TiMn2 (space group I4/mmm) / DFT-r2SCAN / net magnetic moment 0.00 μB per atom
Cu2Co3O4 (space group Pca21) / PET-OMat, harmonic, on a structure that the potential relaxed and DFT didn't / lowest optical phonon at Γ (negative if imaginary) by a learned potential 19 cm⁻¹ / highest phonon at Γ without the LO shift by a learned potential 666 cm⁻¹ / lowest phonon among the waves that double the cell (negative if imaginary) by a learned potential 10 cm⁻¹ / most imaginary phonon (negative, or 0 if there is none) by a learned potential 0 cm⁻¹ / top of the phonon spectrum by a learned potential 666 cm⁻¹ / mean phonon frequency by a learned potential 279 cm⁻¹
Ni2Al5 (space group C2/c) / DFT-r2SCAN / volume 14.2 Å³ per atom
Li1 S4 Sc1 Zn2 (space group P3m1, #156), (10-16) facet / r2SCAN+rVV10 (remark: may be polar) / surface energy 0.77 J/m²